Computed values

HSE06 ΔSCF run on La-doped HfO2/SiO2 on Si(001), O atom (bonded to 2 Si at 1.64 to 1.66 Å with an angle of 145°; 1.7 Å from the defect's centre; 0.1 Å into the Si from the Si/SiO2 interface at the channel's upper face) at a Si dangling bond (backed by two Si and one O) (charge 0; spin moment 1 μB; 0.5 Å into the Si from the Si/SiO2 interface at the channel's upper face) in a stack (remark: atoms' shifts narrowly missed their lab check; one small model of the interface; the mean of any spin-split line; includes this model's interface dipole) finished: core-level O 1s binding-energy shift (relative to the mean line inside the amorphous SiO2 on the channel's upper face without the defect) = -1.23 eV